formula  symmetry  case  method  remark  M_tot per cell [μB]  largest local spin magnetic moment μ_spin [μB]
In2GaBP4  Pm  neutral P vacancy (V(P)) (site 4 of 4), cell size N_atoms = 32  LDA  doubtful  0.000  0.000
4H-SnS2  P63mc  Zn substituting for Sn, 1 in 8  r2SCAN  -  2  0.251